Calculated properties

Crystal, Space group, Case, Method, Remark, Result, expt.
LaAlO3, Imma, -, HSE06@PBE, -, computed bandgap 5.59 eV, "LaAlO3 (perovskite, R-3c): band gap 5.6 eV"
LiNaOS, P3m1, at 20 GPa, DFT (r2SCAN), -, computed bandgap 0.00 eV, -
BInN2, P-6m2, -, SCAN, doubtful: it includes the strain energy of another functional's geometry, formation enthalpy 1.11 eV per atom, -
AsGaInN, P3m1, -, PET-MAD-S 1.6 (machine-learned potential), -, C44 30.32 GPa; νH 0.377; Vickers hardness (empirical model) 3.169 GPa; longitudinal wave speed cL in a polycrystal 4.214 km/s; vt (polycrystal) 1.873 km/s; Debye temperature (elastic) 235.9 K, -
MnO4Ti, Cmmm, -, DFT (LDA), -, longest O–neighbour distance in the first coordination sphere 1.971 Å, -
HfO4Ti, Pmmn, at 5 GPa, DFT (PBE), doubtful, direction-averaged hole mass mh (harmonic mean) 1.153 mₑ, -
OsRu3Sb8, C2/m, -, HSEsol, -, computed direct band gap 1.121 eV, -
FeW, Cmmm, under biaxial strain of -3.6% in the (001) plane, WC, -, total magnetic moment per atom 0.00 μB/atom, -
CoCl2, -, sheet, HSEsol, -, computed bandgap 3.96 eV, -
MgO2Zn, R3m, under biaxial strain of +0.8% in the (0001) plane, rigid-ion Morse (force field), -, E_strained − E_unstrained 1.117 meV atom⁻¹; average of the two in-plane principal stresses (tension taken as positive) 1.851 GPa, -
Ag2S, Pn-3m, -, DFT (PBEsol), -, direction-averaged hole mass mh (harmonic mean) 0.540 mₑ, "Ag2S (α, acanthite, P21/c): hole mass 1.096 m_e (polycrystal)"
ClHSr, P63/mmc, -, DFT (r2SCAN), without LO-TO splitting, highest phonon wavenumber at q = 0 (without LO–TO splitting) 1026 cm^-1, -
hexagonal Li3P, P63/mmc, under biaxial strain of +3% in the (0001) plane, DFT (r2SCAN), without LO-TO splitting, highest phonon wavenumber at q = 0 (without LO–TO splitting) 490 cm^-1, -
InN3ScY, Cmmm, -, DFT (PBE), -, density 6.095 g/cc; average nearest-neighbour interatomic distance 2.300 Å; lattice parameter a 4.738 Å; b-axis lattice constant 14.15 Å; c-axis lattice parameter 4.726 Å, -
IIn, -, two-dimensional (2D) nanosheet, DFT (PBEsol), -, formation enthalpy -0.49 eV per atom, -
I2Se16Ta3V, F222, -, PET-OMat-S (machine-learned potential), -, Hill-averaged shear modulus GH 6.63 GPa; isotropic Young's modulus in the Voigt–Reuss–Hill (VRH) scheme 17.47 GPa, -